DFT results

tetragonal Zr₂Fe by LAK → density of states within about 0.4 eV of the Fermi level 0.906 states/eV per atom
PbSb2O6-type CaSb₂O₆(112̄0) surface, 5.3 Å thick film by PBE+D3 (remark: doubtful: it includes the strain energy of another functional's geometry) → surface energy 1.4 J/m²
monoclinic Zr₂NbMoC₄ (No. 12), Zr_{Nb}[0], 32 atoms/cell by DFT (PBE) → mean outward shift of the defect site's first shell of neighbours 0.040 Å, largest shift of a host atom 0.044 Å
t-ZrO₂, Ta_{Zr}, 25% Ta-doped by DFT (LDA) (remark: doubtful: the moment doesn't fit the electron count, so bands are partly filled on this k-mesh) → computed widest gap near the Fermi level 3.735 eV, computed gap between filled and empty levels 0.000 eV; vs experimental value: undoped ZrO2 (tetragonal, P42/nmc): band gap 5.8 eV
ZB GaAs(1 1 0) surface, 14.3 Å thick film by DFT (PBEsol) → electron affinity 4.1 eV; vs experimental value: electron affinity 4 eV ((110) face, disordered oxygen-covered surface, in UHV)
Al2TeSe (R3m), sheet, 1 layer by r2SCAN+rVV10 (remark: doubtful) → electron effective mass 0.49 electron masses
tetragonal LaNi₂B₂C (No. 139), V_{La}[0], vs. pure elements, 30 atoms/cell by LAK (remark: doubtful: it includes the strain energy of another functional's geometry) → formation energy 3.5 eV
rhombohedral Al₂O₃ (No. 160) by HSE06@PBE → computed smallest direct gap 5.924 eV; vs experimental value: Al2O3 (hR10, R-3c): band gap 8.7 eV (ceramic, >99% purity)